Simulation summary

anti-K2NiF4-type Ca4As2O, (001)-oriented surface
functional: r²SCAN
surface energy: 0.64 J/m²

sodium dysprosium rhenium oxide Na2DyReO6 [P2_1/c, No. 14], (110)-oriented surface
functional: r²SCAN
surface energy: 0.97 J/m²

yttrium niobium tungsten oxide Y5NbWO12 [C2, No. 5], (001)-oriented surface
functional: r²SCAN
surface energy: 1.58 J/m²

intermetallic Zr2ZnGa5 [I4/mmm, No. 139], (101)-oriented surface
functional: r²SCAN
surface energy: 0.91 J/m²

cobalt nickel silicide CoNiSi2 [Pmn2_1, No. 31], (100)-oriented surface
functional: r²SCAN
surface energy: 2.20 J/m²

Y2I2Cl [C2/m, No. 12], (10-1)-oriented surface
functional: r²SCAN+rVV10
surface energy: 0.16 J/m²

Ba16CuHf3O24 [P-1], (01-1) surface
functional: r²SCAN
surface energy: 0.63 J/m²

Zr4C3S [P6_3/mmc, No. 194], (0001)-oriented surface
functional: r²SCAN
surface energy: 1.51 J/m²